DFT results

We ran HSE06 hybrid DFT on a Si vacancy near the interface of SiO2 on 4H-SiC(1-100) (5.5 Å into the 4H-SiC from interface 1, at a site bonded to 4 C) (remark: one site in one model; one charge is only metastable; this method missed its lab check) and found that its vertical level above valence band of 4H-SiC (charge -3 to -4) is 3.78 eV, its relaxation energy after the vertical transition (charge -3 to -4) is 0.41 eV, its vertical level above valence band of 4H-SiC (charge -4 to -3) is 3.00 eV, its relaxation energy after the vertical transition (charge -4 to -3) is 0.37 eV and its mass-weighted displacement ΔQ between the charge states (-3/-4) is 1.0 amu^½ Å.
We ran rev-vdW-DF2 on the band of the bend of SiH bonded to two N and O (mixed with the torsion of OH bonded to Si; the lower in wavenumber of 2 such; one mode per cell) at the reacting site after the step Hf-O-H* + SiH(NMe2)3 → Hf-O-SiH(NMe2)2* + HNMe2 (earlier: HfCl4 binds at O-H and loses Cl as HCl, then H2O replaces the grafted group's Cl with OH, releasing HCl (three times)) on α-cristobalite SiO2(101) surface with 4.9 single silanol groups per nm² (lateral cell size 1.6 nm²) (remark: not checked against measurements; the product may have lower forms) and found that its infrared intensity (per cell, field normal to the surface) is 7.6 km/mol.
When N_O in polar orthorhombic HfO2 (space group #29) (O site surrounded by 3 Hf atoms averaging 2.10 Å away, m_tot(q = +1) = 0 μB, m_tot(q = 0) = 1 μB) is calculated with HISS (remark: a lower electronic state was found; one vibration describes it poorly; such values missed their lab check), the Huang Rhys factor (charge +1, from the geometry of charge 0) is 38, the effective phonon energy (charge +1, along the +1/0 configuration coordinate) is 62 meV, the Huang Rhys factor (charge 0, from the geometry of charge +1) is 120 and the effective phonon energy (charge 0, along the +1/0 configuration coordinate) is 39 meV.
When the wet-chemical step in which aqueous HF2⁻ breaks the Si-Br bond on post-halogen-etch silicon (modeled as the cluster Si(SiH3)3-Br) (with 4 extra explicit water molecules and 1 M etchant, via an associative route) is calculated with PBE0-D3(BJ)/SMD//B3LYP-D4 (remark: this method missed its lab check), the Gibbs energy of the reactant complex relative to the separated reactants (25 °C) is 25.9 kJ/mol, the Gibbs energy of the intermediate relative to the separated reactants (adduct, 25 °C) is -6.2 kJ/mol and the Gibbs energy of the product complex relative to the separated reactants (25 °C) is -28.4 kJ/mol.
When a polar Pca2_1 Hf0.5Zr0.5O2(111) slab between the (0001) faces of two ruthenium electrodes shorted together (6 cation planes thick, ordered alloy, hcp Ru strained to fit the film, abrupt single-domain model, polarization counted from cubic fluorite, with Sc in place of all the outermost cations and 1/2 O removed for each outermost cation at its top interface) is calculated with PBEsol with a finer k-mesh on r2SCAN+rVV10 geometries (remark: not checked against measurements), the energy difference between the polarities (polarized up minus down) is -0.08 J/m².
We ran r2SCAN meta-GGA on Ir_i diffusion in cubic W (space group #223) (remark: not checked against measurements) and found that its solution energy at the highest saddle (against bulk Ir) is 7.51 eV.
When CH3CH2I* dissociation to CH2CH2I* + H* on PF3/Ir(111) with 2.9 PF3 species/nm² (simulation cell of 1.03 nm² in the surface plane) is calculated with harmonic transition-state theory on optB88-vdW//rev-vdW-DF2 (remark: the same calculation in rev-vdW-DF2 missed its lab check on clean surfaces' barriers; any barrier to entering the layer is left out), the log10 of the reaction probability per collision from the gas (300 °C, if the layer doesn't block it) is -2.6.
We ran r2SCAN on HSE06 geometries on a nearest-neighbor Fe_Ga–F_N pair in GaN (charge +1, spin 2, about Cs symmetry, nucleus: Ga with 4 N at 1.91 to 1.95 Å, 3.31 Å from the atom with the most spin) and found that its quadrupole coupling eQVzz/h of ⁶⁹Ga is -8.57 MHz and its net spin on the atom (in its Voronoi cell) is 0.010 electrons.
When Er-substituted polar orthorhombic ZrO2 with Er on 6.25% of cation sites and 1.56% of the O sites vacant to compensate it ((001)-oriented film at 0% epitaxial strain, biaxial, one Zr30Er2O63 special quasirandom structure, uniform switching through the t-phase) is calculated with DFT-LDA (remark: the same calculation in r2SCAN+rVV10 missed its lab check; real films switch at far lower fields), the intrinsic coercive field from the path's steepest slope (forward) is 7.1 MV/cm and the intrinsic coercive field from the path's steepest slope (backward) is 5.6 MV/cm.
We ran HSE06 hybrid DFT on Pt on Si's site next to Sn on Si's site in diamond cubic Si (space group Fd-3m) (charge +1, spin 1/2, about Cs symmetry, nucleus: Pt with 3 Si at 2.34 to 2.35 Å and 1 Sn at 2.59 Å, part of the defect, 2.35 Å from the atom with the most spin) and found that its net spin on the atom (in its Voronoi cell) is 0.185 electrons, its net s spin on the atom (in its PAW sphere) is -0.001 electrons, its net p spin on the atom (in its PAW sphere) is 0.028 electrons and its net d spin on the atom (in its PAW sphere) is 0.037 electrons.
When a single Pd adatom at an A step (with a square microfacet) of Ni(111) is calculated with transition-state theory on RPBE (remark: the same calculation in r2SCAN+rVV10 missed its lab check on barriers; the prefactor is assumed, and may be tenfold off), the rate per path of descending the step by exchange (25 °C) is 21000 s⁻¹, the rate per path of descending the step by exchange (100 °C) is 790000 s⁻¹, the rate per path of descending the step by exchange (250 °C) is 5e+07 s⁻¹ and the rate per path of descending the step by exchange (400 °C) is 5e+08 s⁻¹.
We ran r2SCAN meta-GGA on Nb on Mg's site in MgO (space group Fm-3m) (net spin 1 μB at charge +2 and 2 μB at charge +1) (remark: this method missed its lab check) and found that its transition level above valence band (+2/+1) is 2.88 eV and its transition level below conduction band (+2/+1) is 2.81 eV.
We ran RPBE on r2SCAN+rVV10 geometries on single Sr atom on suspended single-layer 1T-SnS2 with one V_S in the top face (remark: the same calculation in r2SCAN+rVV10 missed its lab check; the highest hop lies on one face, not in the crossing) and found that its energy relative to an adatom on the pristine sheet (at the transition state for passing through) is 0.61 eV.
When a surface In atom (bonded to 4 O, and to Cl of the adsorbate; 0.9 Å below the adsorbate-free surface's top heavy atom) beside reacted TaCl5 (split into Cl4Ta (on In and O) and Cl (on In)) on clean bixbyite In2O3(111) surface (0.56 nm⁻² coverage) is calculated with r2SCAN ΔSCF on r2SCAN+rVV10 geometries (remark: its lab check passed, but had no case like this; its calibration, in a metal, may not carry over; other products may be lower), the core-level In 3d5/2 binding energy (from the vacuum level of the adsorbate-free surface, calibrated to one measured line) is 449.82 eV.
When WCl5 adsorbed on the clean AlN(10-10) surface (molecularly adsorbed at 1.08 per nm²) is calculated with r2SCAN+rVV10 (remark: at best metastable, as a reacted form is lower in r2SCAN+rVV10), the net Bader charge on the adsorbate is -1.07 e, the vacuum level shift on adsorption is 0.94 eV and the magnitude of the adsorbate's Hirshfeld spin moment is 0.85 μB.
We ran r2SCAN molecular dynamics on a recoiling N atom in Si2N2O (sinoite structure, axes c < b < a, bonded to 3 Si, 200-atom cell at 0 K, kicked about 3° off [010], 26° from pointing at a bonded neighbour, on a line that passes 0.6 Å from the N atom 2.8 Å ahead, one trajectory after a recoil of 27.1 eV) and found that its potential energy over the perfect crystal's (at 292.87 fs) is 13.71 eV.
We ran HSE06 hybrid DFT on interstitial C near the interface of HfO2/SiO2 on Si(001) (model 2) (0.1 Å into the amorphous SiO2 from interface 3, the second interface of SiO2 with HfO2, bonded to 2 O + 1 Si at charge +2, bonded to 1 Hf + 1 O + 1 Si at charge -1) (remark: one site in one model; includes a wider rearrangement of the stack; not converged with the cell's size; this method missed its lab check) and found that its transition level above valence band of Si (+2/0) is 0.61 eV, its transition level below conduction band of Si (+2/0) is 0.51 eV, its transition level above valence band of amorphous HfO2 (+2/0) is 3.36 eV, its transition level below conduction band of amorphous HfO2 (+2/0) is 2.20 eV, its transition level above valence band of amorphous SiO2 (+2/0) is 4.20 eV and its transition level below conduction band of amorphous SiO2 (+2/0) is 3.27 eV.
When the reaction N-GaEt2* + NH3 + NH3 → N-GaEt(NH2)* + C2H6 + NH3 (co-reactant's ligand exchange; following N-H* + GaEt3 → N-GaEt2* + C2H6; the grafted Ga is bonded to one N and one NH2 of the surface) on β-Si3N4(0001) with NH2 at 6.0 × 10¹⁴ cm⁻² and NH at 6.0 × 10¹⁴ cm⁻² (periodic cell with a 1.50 nm² cross section) is calculated with RPBE//r2SCAN+rVV10 (remark: r2SCAN+rVV10 missed its lab check on barriers), the activation barrier (from the adsorbed state) is 1.22 eV, the transition-state energy (relative to the separated reactants) is 1.12 eV and the reverse barrier (from the adsorbed products) is 1.96 eV.
We ran PBEsol ΔSCF on r2SCAN+rVV10 geometries on a surface Zr atom (bonded to 6 O; 1.8 Å below the adsorbate-free surface's top heavy atom) beside intact adsorbed GaEt3 on hydroxylated monoclinic ZrO2(-111), with 4.5 bridging OH per nm² (coverage 0.75 per nm²) (remark: its lab check passed, but had no case like this; a bond of the surface opens; less sure for a transition metal in a compound) and found that its core-level Zr 3d5/2 binding-energy shift (relative to the substrate's own line) is 0.00 eV.
We ran LAK ΔSCF on r2SCAN geometries on an O atom (of a hydroxyl; neighbours Zn at 1.96 Å (which has 4 O), Ga at 2.11 Å (5 O), Zn at 2.27 Å (5 O); H at 0.974 Å; 0.97 Å from the defect) at interstitial H (charge -1; as a hydroxyl; nearest metals Zn at 2.4 Å, Zn at 2.5 Å, Ga at 2.6 Å, Ga at 2.8 Å and Zn at 3.0 Å) in amorphous gallium zinc oxide with an atomic Ga:Zn ratio of 1:1 (remark: a learned potential made the glass; metals trap two of the electrons; includes a lasting rearrangement of the glass; without the cell's charged background, about 0.2 eV higher per unit of positive charge) and found that its core-level O 1s binding-energy shift (relative to its element's mean in the defect-free film) is 0.67 eV.
When an ordered monolayer of the carboxylic acid C7HF5O2 (R-COOH → RCOO* + H*, R = pentafluorophenyl, H* on a surface anion) on bare anatase TiO2(101) (2.07 molecules per nm², 2 per cell) is calculated with rev-vdW-DF2 (remark: this kind of calculation missed its lab check), the monolayer thickness (from the uncoated surface's top atom to the molecules', not counting H) is 5.2 Å.
When the SiF3-Si(SiH3)(GeH3)2/H2O etch reaction (SiGe cluster model, Si-Si bond breaking, aqueous) (neat H₂O, 3 added explicit H₂O, associative route other than the lowest-lying one located) is calculated with LC-ωPBE-D3(BJ)/SMD//B3LYP-D4 (remark: this method missed its lab check), the Gibbs energy barrier at 25 °C (largest rise from the reactants or any minimum reached first) is 93.5 kJ/mol.
When N_i in HfZrO4 (space group #7) (μ_tot(q = +1) = 0 μB, μ_tot(q = 0) = 1 μB) is calculated with HISS (remark: a lower electronic state was found; one vibration describes it poorly; the carrier changes its orbital on the way; from an extrapolated curve; such barriers missed their lab check, and real ones can be far lower), the classical capture barrier from the configuration-coordinate curves (electron capture at charge +1) is 0.08 eV.
We ran PBEsol ΔSCF on r2SCAN+rVV10 geometries on a surface Zn atom (bonded to 2 O and 2 F, and to O of the adsorbate; 2.6 Å below the adsorbate-free surface's top heavy atom) beside intact adsorbed acetic acid on wurtzite ZnO(10-10) fluorinated to 11.9 F/nm² (0.75 nm⁻² coverage) (remark: its lab check passed, but had no case like this; the surface is metastable, as it has a lower form) and found that its core-level Zn 2p3/2 binding-energy shift (relative to the substrate's own line) is 0.40 eV.